The ligand transfer F* + Ga(CH3)3 → CH3* + GaF(CH3)2, which hands CH3 to a top Sn atom (originally bonded to 6 F) on SnF4(001) (1.65 nm² cell) was studied in transition-state theory on HSE06-D3(BJ)//r2SCAN+rVV10 (remark: r2SCAN+rVV10 missed its lab check on barriers; its electronic state is in doubt), where its log10(k/s⁻¹) from the adsorbed state at 150 °C equals 5.6, its log10(k/s⁻¹) from the adsorbed state at 250 °C equals 6.7 and its log10(k/s⁻¹) from the adsorbed state at 350 °C equals 7.4.

Within r2SCAN on HSE06 geometries, the complex formed by a Hf substitutional on Al and an Y substitutional on Al in AlN (aluminium nitride) (charge -1, spin 1, about Cs symmetry, nucleus: Al with 4 N at 1.86 to 1.93 Å, 3.05 Å from the atom with the most spin) (remark: the isotropic part lacks core polarization) is found to have an a$_{iso}$(²⁷Al) of 18.0 MHz and a ²⁷Al dipolar hyperfine coupling b (A$_∥$ = a$_{iso}$ + 2b) of 0.70 MHz.

An O atom (bonded to 3 Ga; to 3 Ga and 1 Zn without the defect; 3.05 Å from the defect) at an O vacancy holding one H (charge -1; as H on metal; the missing O was bonded to 2 Ga and 1 Zn; nearest metals Ga at 1.7 Å, Zn at 2.0 Å, Ga at 2.5 Å, Zn at 3.0 Å and Ga at 3.1 Å) in a-Ga-Zn-O (cation ratio Ga:Zn = 2:1) was studied in HSE06 on r2SCAN geometries (remark: such values missed their lab check; a learned potential made the glass; metals trap two of the electrons), where its C_Q (e²qQ/h) of ¹⁷O equals 4.90 MHz.

A C atom (in C9H17N2Zr; bonded to 3 H and N; one of 4 alike) of the adsorbed product of the step O-H* + ZrCp(NMe2)3 → O-Zr(C5H5)(NMe2)2* + HNMe2 on hydroxylated ($\bar{1}$11) surface of monoclinic HfO$_2$ (2.3 terminal OH/nm², 2.3 bridging OH/nm², 2.3 H$_2$O/nm²) (coverage 0.76 per nm²) was studied in r2SCAN ΔSCF on r2SCAN+rVV10 geometries (remark: not checked against measurements; the product may have lower forms), where its C 1s CLS w.r.t. C coordinated to 3 H and 1 N in the free CpZr(NMe2)3 molecule equals -0.77 eV, its initial-state part of the C 1s shift (relative to C bonded to 3 H and N in gaseous ZrCp(NMe2)3) equals 0.17 eV and its final-state (screening) part of the C 1s shift relative to C bonded to 3 H and N in gaseous ZrCp(NMe2)3 equals -0.94 eV.

Within HSE06 on r2SCAN geometries, a Ga atom (with a share of the trapped electrons; neighbours O at 1.85, 1.93 and 2.03 Å; nearest metal Ga at 2.54 Å; 1.59 Å from the defect) at an O vacancy with one H 2.2 Å away (charge -1; as H on metal; the missing O was bonded to 2 Ga and 1 Zn; the metals nearest to the vacant site are Ga at 1.6 Å, Ga at 1.6 Å, Zn at 2.1 Å, Ga at 3.2 Å and Zn at 3.4 Å) in a-InGaZnO$_4$ (cooling rate 3 K/ps) (remark: such values missed their lab check; a learned potential made the glass; metals trap two of the electrons, and in HSE06 such forms are almost never as stable as charge +1) is found to have a NQCC C_Q for Ga-71 of -29.2 MHz and a η (EFG) of 0.54.

Within PBEsol, the band of the rock of CH3 bonded to Ru and Si (mixed with the rock of CH3 bonded to Si; the highest in wavenumber of 3 such; one mode per cell) at the reacting site before the step SiMe3* → SiMe2* + Me* (earlier: SiMe3(NMe2) dissociates at its bond to NMe2) on clean Ru(0001) surface (1.0 nm² cell) (remark: not checked against measurements) is found to have an I$_{IR}$ per cell (E ⊥ surface) of 30 km/mol.

Fe on Ir's site in IrO2 [P42/mnm] was studied in r2SCAN (remark: not checked against measurements), where its Fe impurity formation energy, referenced to bulk Fe and bulk Ir equals -1.57 eV.

the aqueous conversion of [Ba(C5H7O2)(H2O)7]⁺ (distorted capped square antiprismatic, singlet, ligand bound by 2 carbonyl O) to [Ba(C5H7O2)(H2O)5]⁺ (pentagonal bipyramidal, singlet, ligand bound by 2 carbonyl O) (balanced by liquid water; ligand, in any protonation state: acetylacetonate) was studied in LC-ωPBE-D3(BJ)/SMD//B3LYP-D4 with no outer waters (remark: not checked against measurements), where its standard ΔG at 25 °C equals -13.8 kJ/mol.

ZnSe (F-43m) with 6.25% of the Zn atoms replaced by Li (1.4×10²¹ cm⁻³) (periodic array of neutral dopants, at the undoped r2SCAN lattice, no spin-orbit coupling) was studied in LAK on r2SCAN geometries (remark: not checked against measurements), where its E$_V$ − E$_F$ equals 0.204 eV and its distance of the Fermi level below the bottom of the conduction band equals 2.655 eV.

the reaction CO* → C* + O* on Al/Co-terminated CoAl(110) precovered with 6.6 CO per nm² (0.91 nm² cell) was studied in optB88-vdW//rev-vdW-DF2 (remark: not checked against measurements; the layer rearranges into a higher form than its reference, and a lower one may exist), where its ΔE of reaction with adsorbates at infinite separation equals -0.14 eV.

P on N's site next to P on N's site in wurtzite GaN [P63mc] (charge +1, spin 1/2, about Cs symmetry, nucleus: Ga with 4 N at 1.94 to 1.96 Å, 3.3 Å from the atom with the most spin, mean of 2 alike) was studied in DD-PBE0 on HSE06 geometries (remark: this charge is never the stable one), where its nuclear quadrupole coupling constant (NQCC) of gallium-69 equals 5.12 MHz and its site spin magnetisation (Voronoi-cell integration) equals 0.001 electrons.

Within r2SCAN, Ga2O3 [C2/m] (β-gallia-type structure, axes b < c < a, β = 104°, in compression along [001], other stresses relaxed) (remark: past the first instability in r2SCAN) is found to have a strain energy at 12% compressive strain of 124.9 meV/atom, a strain energy at 14% compressive strain of 174.8 meV/atom, a strain energy at 16% compressive strain of 235.9 meV/atom, a strain energy at 18% compressive strain of 309.9 meV/atom, a strain energy at 20% compressive strain of 399.0 meV/atom and a strain energy at 22% compressive strain of 505.7 meV/atom.